{"formula": "Hf2AlN MAX phase", "sg": "P63/mmc", "xc": "DFT (r2SCAN)", "formation energy [eV per atom]": -1.2}
{"formula": "Ag2CdSiSe3S", "sg": "Cm", "xc": "r2SCAN+rVV10", "formation energy [eV per atom]": -0.4}